DFT results

Ta$_{6}$NbRu$_{2}$ [C2/m, monoclinic] by r2SCAN => density of states at the Fermi level with spin-orbit coupling 0.60 per eV per atom, E$_{coh}$ (SOC) 7.32 eV atom⁻¹
CsYAuTe$_{3}$ [Cmcm, orthorhombic] by r2SCAN+rVV10 => density of states at the Fermi level with spin-orbit coupling 0.39 per eV per atom
ThPuS$_{2}$ [R-3m, rhombohedral] by r2SCAN => density of states at the Fermi level with spin-orbit coupling 0.64 per eV per atom
HfZr$_{8}$ [P6/mmm, hexagonal] by r2SCAN => density of states at the Fermi level with spin-orbit coupling 0.79 per eV per atom, E$_{coh}$ (SOC) 5.65 eV atom⁻¹